Calculated properties

Within DD-RSH-CAM, a copper-on-silicon substitution (CuSi) in Si₂CN₄ (silicon carbodiimide nitride) in Aea2 is found to have a nearest-neighbor Cu-N distance (charge state +3) of 1.89 Å, a displacement of Cu from the lattice site in charge state +3 of 1.04 Å, a nearest-neighbor Cu-N distance (charge state +2) of 1.91 Å, a displacement of Cu from the lattice site in charge state +2 of 1.59 Å, a nearest-neighbor Cu-N distance (charge state +1) of 1.90 Å and a displacement of Cu from the lattice site in charge state +1 of 1.48 Å.